Calculated properties

Within HSE03, neutral antisite Mo on the vanadium sublattice in V2WMoS8 [P-6m2, No. 187] (36-atom cell) is found to have a cell spin magnetic moment of 4.904 μ_B and a maximum atom-resolved spin moment of 1.080 μ_B.
In2Ga6AsSe7 [P1, No. 1] (middle pair) was studied in PBEsol+D3(BJ), where its cell spin magnetic moment equals 0.085 μ_B and its maximum atom-resolved spin moment equals 0.019 μ_B.
Au substituting for Mg in Mg2CdS2Se [Cmc21, No. 36] (1 in 12) was studied in DFT-LDA (remark: doubtful), where its cell spin magnetic moment equals 0.480 μ_B and its maximum atom-resolved spin moment equals 0.117 μ_B.
Within GGA-PBEsol, Ru substituting for Ag in chalcopyrite AgAlS2 [I-42d] (1 in 10) is found to have a cell spin magnetic moment of 3 μ_B and a maximum atom-resolved spin moment of 1.756 μ_B.
A neutral Al vacancy (site 1 of 2) in MgAl4O7 [C2/c] (48-atom cell) was studied in GGA-PBEsol, where its cell spin magnetic moment equals 3 μ_B and its maximum atom-resolved spin moment equals 0.692 μ_B.
O substituting for F (next to 1 Co and 2 Mg) in MgCoF4 [Cmmm] (under +1% of biaxial strain in the (001) plane ({001} on the underlying tetragonal axes), 6.25% O) was studied in GGA-PBEsol, where its cell spin magnetic moment equals 13 μ_B.
Within r2SCAN+D4, a neutral Sb-on-Ga antisite (site 6 of 7) in Ga7As2Sb5 [Cm] (42-atom cell) (remark: doubtful) is found to have a cell spin magnetic moment of 0.110 μ_B and a maximum atom-resolved spin moment of 0.021 μ_B.
Within r2SCAN+D3(BJ), a neutral missing In atom (site 3 of 3) in In3Al5N8 [Cm, No. 8] (48-atom cell) is found to have a cell spin magnetic moment of 3 μ_B and a maximum atom-resolved spin moment of 0.602 μ_B.
Within r2SCAN+rVV10, a neutral missing Cs atom in Cs2Mn3Te4 [Ibam, No. 72] (36-atom cell) (remark: not the ground state) is found to have a cell spin magnetic moment of 59 μ_B and a maximum atom-resolved spin moment of 4.557 μ_B.
Within OFR2, a neutral missing S atom in BaZnS2O8 [P-3, No. 147] (36-atom cell) is found to have a cell spin magnetic moment of 6 μ_B and a maximum atom-resolved spin moment of 1.233 μ_B.
Within GGA-PBEsol, a neutral Cu interstitial in H2CuFe2As2O10 [P-1] (34-atom cell) (remark: not the ground state; doubtful) is found to have a cell spin magnetic moment of 19 μ_B and a maximum atom-resolved spin moment of 3.800 μ_B.
A neutral missing O atom (site 2 of 4) in Ba2MnAs2O8 [P-1, No. 2] (26-atom cell) was studied in r2SCAN meta-GGA, where its cell spin magnetic moment equals 10 μ_B and its maximum atom-resolved spin moment equals 4.282 μ_B.